First-principles data

Task: estimate the r2SCAN+rVV10 result for ScTiSb (P4/nmm, #129).
Answer: formation energy -0.83 eV atom⁻¹

Q: What does r2SCAN+U+rVV10 give for the (012) surface of CuGa2O4 (P21/m)?
A: The specific surface energy is 1.75 J m-2.